{"formula": "V₃SiC(001) surface", "sg": "Pnma, No. 62", "case": "11.1 Å slab", "xc": "vdW-DF3-opt2", "density of states within about 0.2 eV of the Fermi level [states/eV per atom]": 0.823}
{"formula": "YPd2Si2", "sg": "I4/mmm", "case": "Pt substituting for Pd, 10% Pt", "xc": "PBEsol", "density of states within about 0.4 eV of the Fermi level [states/eV per atom]": 0.499}